When a nanosheet of InGaSSe is calculated with DFT-HSE06, the conduction band minimum below the vacuum level is 4.3 eV.